r2SCAN on HSE06 geometries gives the (Zn_Ga + Hf_Ga) complex in β-Ga2O3 (charge +1, spin 1/2, on the Ga site with 4 O at a mean 1.84 Å and the Ga site with 6 O at a mean 2.00 Å, about C1 symmetry, nucleus: Ga with 4 O at 1.82 to 1.87 Å, 3.19 Å from the atom with the most spin) a net spin on the atom (in its Voronoi cell) of -0.003 electrons. HSE06 + a hydrogenic model with r2SCAN's band mass gives Zn on Ga's site in luzonite Ga3AlAs4 [P-43m] (an ordered alloy) (remark: not checked against measurements) a transition level above valence band (0/-1) of 0.04 eV and a transition level below conduction band (0/-1) of 1.63 eV. r2SCAN-D4/SMD//B3LYP-D4 predicts that the aqueous cleavage of the Si-O bond of Si(OSiH3)(OH)F-OSiH3 (a cluster model of SiO2) by HF2⁻ with NH4⁺ (3 further explicit waters, etchant at 1 mol/L, its parts already together, an alternative to the lowest path found, associative path) (remark: this method missed its lab check) has a Gibbs energy barrier at 25 °C (largest rise from the reactants or any minimum reached first) of 42.2 kJ/mol. HSE06 hybrid DFT gives the (Hf_Al + C_N) complex in AlN (ground-state structure at each charge state q) (remark: not checked against measurements) a transition level above the valence band top at a hydrostatic volume change of -1.5% (0/-1) of 5.621 eV, a transition level above the valence band top at -2% biaxial strain in the (001) plane (0/-1) of 5.760 eV, a transition level above the valence band top at -1% strain under uniaxial stress along [100] in the most favourable orientation (0/-1) of 5.610 eV and a transition level above the valence band top at +1% strain under uniaxial stress along [100] in the most favourable orientation (0/-1) of 5.529 eV. HSE06 hybrid DFT predicts that the (P_Si + P_Si) complex in beta-Si3N4 [P6_3/m] (total magnetic moment 1 μB for q = +1 and 0 μB for q = 0, metastable configuration at q = 0) (remark: one charge is never the lowest (negative U); such energies were too low in their lab check) has a vertical emission energy if radiative (electron capture at charge +1) of 1.33 eV, a vertical photoionization energy (electron release from charge 0) of 4.23 eV, a vertical emission energy if radiative (hole capture at charge 0) of 1.53 eV and a vertical photoionization energy (hole release from charge +1) of 4.44 eV. RPBE at r2SCAN's lattice gives B on Mg's site next to Ti on Mg's site in MgO [Fm-3m] (charge -1, Cs symmetry) a bond length B-O (at the defect) of 1.400 Å. rev-vdW-DF2 predicts that SiI2N(CH3)2 adsorbed on Si-terminated HfSi(210) (axes b < c < a) (remark: some starts fell apart, so it may be short-lived) has a shortest bond from adsorbate Si to surface Hf of 2.64 Å, a shortest bond from adsorbate I to surface Hf of 2.93 Å, a C-N bond length within the adsorbate of 1.46 Å, a N-Si bond length within the adsorbate of 1.72 Å and a longest Si-I bond length within the adsorbate of 2.91 Å. HSE06 on r2SCAN+rVV10 geometries predicts that a 4-layer stack of GaS in AbbA BccB CbbC BaaB stacking (sites lettered from the bottom, anions in capitals) (remark: not checked against measurements) has a valence band maximum relative to the vacuum above (at 0.04 of the way from Γ to M) of -6.282 eV, a share of the valence band maximum on layer 1 from the bottom of 13 %, a share of the valence band maximum on layer 2 from the bottom of 36 %, a share of the valence band maximum on layer 3 from the bottom of 37 %, a share of the valence band maximum on layer 4 from the bottom of 14 % and a conduction band minimum relative to the vacuum above (at M) of -3.739 eV. binary-encounter-Bethe (BEB) theory on G0W0 levels//ωB97X-D3(BJ) predicts that gaseous V(OMe) (name: methoxovanadium) (remark: not checked against measurements) has a total electron-impact ionization cross section at 8 eV of 0.250 Å², a total electron-impact ionization cross section at 10 eV of 0.883 Å², a total electron-impact ionization cross section at 12 eV of 1.73 Å², a total electron-impact ionization cross section at 15 eV of 2.90 Å², a total electron-impact ionization cross section at 20 eV of 4.95 Å² and a total electron-impact ionization cross section at 30 eV of 7.56 Å². PBEsol on HSE06 geometries predicts that the (H_i + C_O) complex in bixbyite In2O3 [Ia-3] (charge 0, spin 1/2, about C1 symmetry, nucleus: In with 5 O at 2.15 to 2.26 Å, 1 C at 2.16 Å and 1 H at 2.41 Å, 2.16 Å from the atom with the most spin) (remark: this charge is never the stable one; the isotropic part lacks core polarization) has an isotropic ¹¹⁵In hyperfine coupling a of -68.3 MHz and an axial ¹¹⁵In hyperfine coupling b (A∥ = a + 2b) of 12.6 MHz. r2SCAN molecular dynamics gives one impact of a neutral 50 eV Ar atom on low-quartz SiO2(0001) with 9.7 geminal silanols per square nanometre, in which 9.7 OH per square nanometre have been exchanged for Cl (incidence normal to the surface, impact site 0.1 Å from the uppermost Si atom, passing 1.31 Å from Cl sitting 1.5 Å above the top and 0.10 Å from Si sitting at the top, target at 0 K) (remark: one trajectory, not a mean) a greatest depth of the Ar (below the host's highest atom, negative above it) of -0.97 Å, a closest approach of the projectile to any Cl atom of 1.73 Å, a closest approach of the projectile to any O atom of 1.95 Å, a closest approach of the projectile to any Si atom of 1.58 Å, a greatest recoil energy of any of the slab's Si atoms of 3.73 eV and a greatest recoil energy of any of the slab's O atoms of 3.45 eV. DFT (PBEsol) gives polar orthorhombic (Pca21) Hf0.5Zr0.5O2 with Sr on 3.12% of the cation sites, compensating vacancies on 1.56% of the O sites and uncompensated vacancies on 1.56% of the O sites (stress-free, one quasi-random Zr16Hf15SrO62 cell, uniform polarization reversal through the tetragonal structure) (remark: the same calculation in r2SCAN+rVV10 missed its lab check; real films switch at far lower fields) an intrinsic coercive field from the path's steepest slope (forward) of 9.7 MV/cm and an intrinsic coercive field from the path's steepest slope (backward) of 7.7 MV/cm. r2SCAN+rVV10 gives a slab model of the orthorhombic Pbcn ZrO2 (111) surface (free-standing, 5 cation layers) (planes indexed using lattice constants 5.0, 5.6, 5.2 Å, after adsorption of 1 HF on each face of the 48 Å² cell) (remark: the same calculation in HSE06 missed its lab check; the Pbcn crystal isn't quite a minimum; it may have no barrier to the lower form; sensitive to the arrangement of H; only metastable; the k-mesh can miss a band edge) an ionisation energy (from the bulk band edge, face with the higher vacuum level) of 7.86 eV and an ionisation energy (from the bulk band edge, face with the lower vacuum level) of 7.30 eV. r2SCAN meta-GGA gives one additional O atom incorporated in an amorphous Ni60Nb40 matrix (in one cell, at the highest saddle of the easiest endless path, with nearby atoms Ni 1.89, Nb 2.02, Nb 2.03, Ni 2.17, Nb 2.29, Nb 2.57 Å away) (remark: a learned potential made the glass) an imaginary vibrational frequency of O in the fixed host (lowest of three modes) of 162 cm⁻¹, a vibrational frequency of O in the fixed host (middle of three modes) of 386 cm⁻¹ and a vibrational frequency of O in the fixed host (highest of three modes) of 665 cm⁻¹. r2SCAN meta-GGA predicts that interstitial H in zinc-blende ZnSe [F-43m] (net spin 0 μB at charge +1 and 1 μB at charge 0) (remark: one charge is never the lowest (negative U); this method missed its lab check) has a transition level above valence band (+1/0) of 1.78 eV and a transition level below conduction band (+1/0) of 0.10 eV. ωB97X-D3(BJ) gives the gas-phase ligand exchange RuH(O)F3 + BH3 → RuH2(O)F2 + BH2F (remark: a species has a lower, rearranged form) a Ru-H distance (new bond in the first product) of 1.57 Å, a Ru-H Mayer bond order (new bond in the first product) of 0.88 and a Hirshfeld charge on the Ru in the first product of 0.75 e. DD-PBE0 on HSE06 geometries gives a Ni_C center in diamond (C) (charge state 0, S = 1, approximately C_3v symmetry) a net spin on all the C atoms of 1.21 electrons and a net spin on all the Ni atoms of 0.79 electrons. PBE0-D3(BJ)//ωB97X-D3(BJ) gives the gas-phase protolysis RhCl3 + PH3 → Rh(PH2)Cl2 + HCl (remark: the same calculation in ωB97M-V missed its lab check on transition metals' reaction enthalpies; a ground state's spin is unsure) a reaction enthalpy at 298 K of -86.4 kJ/mol. LC-ωPBE-D3(BJ)/SMD//B3LYP-D4 predicts that the aqueous cleavage of the Si-O bond of Si(OH)3-OHf(OH)3 (a cluster model of a silicate of Hf) by H3PO4 (3 further explicit waters, etchant at 1 mol/L, associative path) (remark: this method missed its lab check; the change with temperature is unreliable; the metal has fewer neighbors than in many solids, so may react far more easily than its film; the metal may hold too few waters; forms with a further bridge, which can be much lower, were left out) has a log10 of the Eyring rate per bond in s⁻¹ (80 °C, 1 mol/L of etchant) of 1.6 and a log10 of the Eyring rate per bond in s⁻¹ (160 °C, 1 mol/L of etchant) of 3.6. LAK on r2SCAN geometries gives an O atom (bonded to 2 In and 2 Zn; 2.58 Å from the defect) at interstitial H (charge -1; as H on metal; nearest metals Zn at 1.6 Å, Zn at 1.9 Å, In at 2.0 Å, Zn at 2.2 Å and In at 3.4 Å) in amorphous oxide with a metal composition of In:Ga:Zn = 5:1:6 (remark: such values missed their lab check; a learned potential made the glass; usually not the lowest form at this charge) a quadrupole coupling C_Q of ¹⁷O of 2.09 MHz. r2SCAN meta-GGA gives an O atom (bonded to 4 Zn; 3.47 Å from the defect) at interstitial H (charge -1; as H on metal; nearest metals Zn at 1.7 Å, Zn at 1.7 Å, Ga at 2.9 Å, Zn at 3.2 Å and Zn at 3.2 Å) in amorphous Ga-Zn oxide (Ga:Zn = 1:5) (remark: not checked against measurements; a learned potential made the glass; usually not the lowest form at this charge; without the cell's charged background, about 0.2 eV higher per unit of positive charge; with the core hole its sign may differ) an initial-state O 1s binding-energy shift (relative to its element's mean in the defect-free film) of -0.16 eV and an initial-state O 1s binding-energy shift (relative to the same atom without the defect) of -0.04 eV. rev-vdW-DF2 predicts that an ordered monolayer of the carboxylic acid C12H25NO2 (R-COOH → RCOO* + ½ H2, R = 11-aminoundecyl) on clean Cu(100) (remark: not checked against measurements; a small difference, which magnifies errors) has a reaction energy per added molecule (on going from 3.94 to 4.51 per nm², negative if favourable) of -1.9 eV and a reaction energy per added molecule (on going from 4.51 to 5.26 per nm², negative if favourable) of -2.1 eV. r2SCAN+rVV10//rev-vdW-DF2 predicts that the reaction Al(N(CH3)2)2(acac)* → Al(N(CH3)2)2* + acac* on Al-terminated Ni2Al3(10-11) (acac: acetylacetonate) (remark: this method puts whole depositions too far uphill) has a reaction energy (each species adsorbed separately) of 0.10 eV. HISS predicts that an O DB with two Hf back bonds near the amorphous HfO2/monolayer WS2 interface (1.2 Å into the amorphous HfO2 from interface 1, total charge 0, reaction: O-H + H′2 → O-H′ + HH′) (remark: one path at one site in one model; not checked against measurements) has a forward barrier of 1.36 eV, a reverse barrier of 1.36 eV and a reaction energy (final less initial state) of 0.00 eV.